Computed values

BiB$_{2}$O$_{4}$F (#145), electrons in the conduction band by HSE06+SOC -> Seebeck coefficient at 600 K (doping 1e+18 per cm³) -744 μV/K, Seebeck coefficient at 600 K (doping 1e+19 per cm³) -545 μV/K, Seebeck coefficient at 600 K (doping 1e+20 per cm³) -347 μV/K, Seebeck coefficient at 600 K (doping 1e+21 per cm³) -150 μV/K